Ag2CO3 [P21/m], at 4 GPa by HSEsol => calculated minimum direct energy gap 2.613 eV
ZnHg3MgTe5 [R3m] by r2SCAN meta-GGA => enthalpy of formation -0.43 eV per atom
Pt2CuNi3 [C2/m] by EAM (force field) => modulus of rigidity (Hill average) 61.13 GPa, polycrystalline Young's modulus (Hill) 166.1 GPa, highest zone-center phonon frequency of the computed cell 278.1 cm⁻¹, ΔH_mix relative to NiPt (R-3m) and NiCu (R-3m) -48.28 meV atom⁻¹, Poisson's ratio ν_H in the Hill approximation 0.359, polycrystalline P-wave velocity 4.354 km/s
VMgO2 [C2/m] by DFT (PBEsol) => bulk modulus 164 GPa
gamma-trigermanium tetranitride [Fd-3m] by B1WC => calculated minimum direct energy gap 3.396 eV
TlNa2Cl3 [Immm] by HSE06 hybrid DFT => calculated minimum direct energy gap 4.270 eV, modulus of rigidity (Hill average) 8.95 GPa, polycrystalline Young's modulus (Hill) 23.54 GPa, Poisson's ratio ν_H in the Hill approximation 0.315, polycrystalline P-wave velocity 3.010 km/s, transverse wave speed c_T in a polycrystalline solid 1.565 km/s
Cu5Ni [P2/m] by HSE06 hybrid DFT => calculated band-gap energy 0.00 eV
CdBa2F6 [P-3m1] by r2SCAN+D4 => average volume per atom 15.8 Å3/atom
Ti5Te [Cmmm], at 4 GPa by DFT (PBEsol) (remark: without LO-TO splitting) => highest Γ-point phonon frequency 285 cm⁻¹
CaZnMg2O4 [Pmm2] by HSE06 hybrid DFT (remark: doubtful: it includes the strain energy of another functional's geometry) => ΔH_mix relative to CaMgO2 (Pmmn) and ZnMgO2 (Pmmn) 30.68 meV atom⁻¹
LaHfNbO6 [P-31c], +0.5% biaxial strain in the (0001) plane by HSE12+SOC => calculated minimum direct energy gap 5.849 eV
Ni6VTa [Cmmm] by PET-OMat-S (machine-learned potential) => bulk modulus 209 GPa